When Os2NiK3O9 in P-3m1, no. 164 is calculated with HSE, the largest absolute integrated magnetization in any Ni atomic sphere is 1.77 μB, the largest absolute integrated magnetization in any Os atomic sphere is 0.47 μB and the largest absolute integrated magnetization in any O atomic sphere is 0.19 μB.